DFT results

LiAgAl₂Te₄ in I4̄ | PET-MAD-S 1.6 (machine-learned potential) | lowest zone-centre optic mode frequency (negative when imaginary): 42.36 1/cm